DFT results

We ran r2SCAN on CaTm2S4 (Pnma) (at 600 K) and found that its median mean free path of heat-carrying phonons is 22 nm, its κ-weighted median phonon speed is 2.3 km s⁻¹ and its median phonon lifetime (heat-carrying modes) is 8.0 ps.

When electron carriers in ZnNa2Si2O6 (Fdd2) is calculated with r2SCAN+SOC, the Seebeck coefficient at 300 K and a carrier concentration of 1e+18 cm⁻³ is -398 uV/K, the Seebeck coefficient at 300 K and a carrier concentration of 1e+19 cm⁻³ is -208 uV/K and the Seebeck coefficient at 300 K and a carrier concentration of 1e+20 cm⁻³ is -65 uV/K.

When electron carriers in lithium perchlorate (LiClO4) (Pnma) is calculated with r2SCAN+SOC, the Seebeck coefficient at 300 K and a carrier concentration of 1e+18 cm⁻³ is -474 uV/K, the Seebeck coefficient at 300 K and a carrier concentration of 1e+19 cm⁻³ is -280 uV/K, the Seebeck coefficient at 300 K and a carrier concentration of 1e+20 cm⁻³ is -110 uV/K and the Seebeck coefficient at 300 K and a carrier concentration of 1e+21 cm⁻³ is -31 uV/K.

We ran r2SCAN+SOC on holes in ZnGeAsP (Cc) and found that its max. power factor/τ (Seebeck magnitude ≥ 100 μV/K, T = 300 K) is 9.2 ×10¹⁰ W/(m K² s).

When FeLa4OS6 (Cm) is calculated with r2SCAN, the mean force-constant self-term for La is 122 N/m, the mean force-constant self-term for Fe is 165 N/m, the mean force-constant self-term for O is 114 N/m and the mean force-constant self-term for S is 96 N/m.

When electron carriers in WSr3N4 (Pmn21) is calculated with r2SCAN+SOC, the max. power factor/τ (T = 300 K) is 5.1 ×10¹⁰ W/(m K² s), the max. power factor/τ (T = 600 K) is 12 ×10¹⁰ W/(m K² s) and the max. power factor/τ (T = 900 K) is 19 ×10¹⁰ W/(m K² s).

We ran r2SCAN+SOC on electrons in Zn3Sb2 (C2/m) (remark: The undoped crystal's own electrons and holes change the coefficient by 10 μV/K or more up to 10¹⁹ per cm³ at 300 K, up to 10¹⁹ at 600 K and up to 10²⁰ at 900 K, and the second set's often at heavier doping and lower temperature too. Those values hang on the overlap, and on giving electrons and holes the same relaxation time. r2SCAN can close a real gap. HSE06 gives these bands no gap) and found that its Seebeck coefficient at 900 K and a carrier concentration of 1e+18 cm⁻³ is -42 uV/K, its Seebeck coefficient at 900 K and a carrier concentration of 1e+19 cm⁻³ is -47 uV/K, its Seebeck coefficient at 900 K and a carrier concentration of 1e+20 cm⁻³ is -71 uV/K and its Seebeck coefficient at 900 K and a carrier concentration of 1e+21 cm⁻³ is -96 uV/K.

When Ba2SiTe2S2 (P21/m) is calculated with r2SCAN+rVV10, the c_v at 298 K is 0.259 J/(g K).

We ran r2SCAN on InCuPr (P-62m) and found that its F_vib(50 K) is 19 meV per atom, its F_vib(100 K) is 12 meV per atom, its F_vib(200 K) is -15 meV per atom, its F_vib(298 K) is -55 meV per atom, its F_vib(600 K) is -220 meV per atom and its F_vib(1000 K) is -499 meV per atom.

We ran r2SCAN+rVV10 on VRbP2S7 (C2) and found that its P–S nearest-neighbor distance is 2.01 Å, its V–S nearest-neighbor distance is 2.42 Å and its Rb–S nearest-neighbor distance is 3.43 Å.

We ran r2SCAN+U on NiMg3O4 (Cmmm) (at 300 K) and found that its frequency ω at which the normalized cumulative κ_L of 100 nm grains reaches 50% is 213 cm-1 and its frequency ω at which the normalized cumulative κ_L of 100 nm grains reaches 90% is 414 cm-1.

We ran r2SCAN on InRhLa (P-62m) and found that its intrinsic resistivity at 300 K is 95.0 μΩ cm.

We ran r2SCAN on ordered In0.5Al0.5N (Pmc21) (remark: signs depend on the cell's orientation) and found that its ionic contribution to the clamped EO tensor element r13 is 0.86 pm/V, its ionic contribution to the clamped EO tensor element r33 is -1.46 pm/V, its ionic contribution to the clamped EO tensor element r51 is 0.38 pm/V, its ionic contribution to the clamped EO tensor element r23 is 0.76 pm/V and its ionic contribution to the clamped EO tensor element r42 is 0.55 pm/V.

When YbBO3 (R-3c) (at 300 K) is calculated with r2SCAN, the median mean free path of heat-carrying phonons is 24 nm, the κ-weighted median phonon speed is 2.7 km s⁻¹ and the median phonon lifetime (heat-carrying modes) is 8.0 ps.

We ran HSE06 on C8H8Cl2CoN4 (I4122) and found that its high-frequency relative permittivity is 2.89, its index of refraction is 1.70, its birefringence Δn is 0.018, its R (below E_g) is 0.067 and its electronic polarizability volume is 24.1 Å³ per formula unit.

We ran r2SCAN on Cu2B2Se3S (C2) and found that its low-frequency dielectric constant is 9.8.

We ran r2SCAN on lanthanum oxysulphate (La2O2(SO4)) (C2/c) and found that its high-frequency relative permittivity is 3.58, its ionic contribution to the dielectric constant is 11.0, its index of refraction is 1.89, its birefringence Δn is 0.074, its R (below E_g) is 0.095 and its electronic polarizability volume is 13.7 Å³ per formula unit.

We ran r2SCAN+rVV10 on InLaBa2Te5 (Cmc21) and found that its energy above the convex hull is 0.0 meV per atom, its E_coh per atom is 4.26 eV atom⁻¹, its density is 5.75 g/cm³ and its formation energy with SOC is -1.603 eV atom⁻¹.

We ran r2SCAN on Tb2CuS2O14Te2 (P-1) (at 600 K) and found that its lattice component of thermal conductivity (κ_l) is 1.3 W/m-K, its lattice thermal conductivity κ_l in the absence of isotopic disorder is 1.3 W/m-K, its lattice thermal conductivity including grain-boundary scattering (100 nm grains) is 1.2 W/m-K, its thermal diffusivity due to phonons is 0.48 mm²/s, its volumetric heat capacity at constant volume is 2.75 MJ/(m³ K) and its heat-capacity-weighted anharmonic linewidth (% of frequency) is 6.0.

We ran r2SCAN on fluorite-type ScH2 (Fm-3m) and found that its Sc–H nearest-neighbor distance is 2.06 Å.

When ZnCdTeSe (R3m) is calculated with r2SCAN and r2SCAN+rVV10, the low-frequency dielectric constant is 10.1.

When Ba 3d core-level photoemission in inverse perovskite Ba3GeO (Pnma) (reference: barium, in space group 229) is calculated with r2SCAN, the core-level-to-VBM binding energy difference is 780.01 eV, the binding energy shift ΔE_B is -0.49 eV, the initial-state core-level shift is -1.07 eV and the final-state contribution to the core-level shift is 0.58 eV.

When barium hexafluoroarsenate (Ba(AsF6)2) (P1) is calculated with r2SCAN+rVV10 and r2SCAN (remark: signs depend on the cell's orientation), the e11 coefficient is -0.02 C/m², the e12 coefficient is 0.01 C/m², the e13 coefficient is -0.04 C/m², the e14 coefficient is -0.01 C/m², the e15 coefficient is 0.05 C/m² and the e16 coefficient is -0.07 C/m².

When AlGa2Sb3 (I-4m2) is calculated with HSE06, the high-frequency relative permittivity is 12.3, the index of refraction is 3.50, the birefringence Δn is 0.005, the R (below E_g) is 0.309 and the electronic polarizability volume is 32.5 Å³ per formula unit.